## ordered Sr0.75Ca0.25 (I4/mmm)
r2SCAN results
E_form: 0.01 eV per atom

## Sn3Li4O8 (R-3m)
r2SCAN results
V_zz at the Sn nucleus: 11.1 ×10²¹ V/m²
EFG asymmetry parameter η at the Sn site: 0.09

## CdNaFr2F6 (Fm-3m)
r2SCAN results
interband ε_2 at 0.5 eV: 0.32
interband ε_2 at 0.75 eV: 1.6
interband ε_2 at 1 eV: 0.85
interband ε_2 at 1.25 eV: 1.5
interband ε_2 at 1.5 eV: 0.10
interband ε_2 at 2 eV: 3.0

## Cu2AuGaSe4 (I-42m)
r2SCAN results
magnitude of e²qQ/h at the Ga site: 5.69 MHz
position of the highest-frequency peak in the gallium NQR spectrum: 2.85 MHz
V_zz at the Se nucleus: -10.9 ×10²¹ V/m²
EFG asymmetry parameter η at the Se site: 0.79

## C14H10Hg2S2 (P-1)
r2SCAN+rVV10 results
shortest C–H bond length: 1.08 Å
shortest C–C bond length: 1.22 Å
shortest C–S bond length: 1.73 Å
shortest Hg–C bond length: 2.05 Å

## PtRu5 (P-62m)
r2SCAN results
reflectance at 450 nm: 71 %
reflectance at 550 nm: 71 %
reflectance at 633 nm: 72 %
reflectance at 650 nm: 72 %

## Na (P63/mmc)
r2SCAN results
C_abs/V of a small sphere in water (400–700 nm): 194 μm²/μm³
C_abs/V of a small sphere in water (700–1350 nm): 1.1 μm²/μm³

## RhCePO (P4/nmm)
HSE06 results
largest sphere-integrated Ce moment magnitude: 0.89 μ_B
largest sphere-integrated Rh moment magnitude: 0.15 μ_B